At the r2SCAN level, the (211) surface of FeB-type YCu (Pnma) shows a surface energy of 1.3 J/m2.

At the HSE06 level, monoclinic BiSb2Se2 (#12) shows a computed energy band gap of 0.4 eV.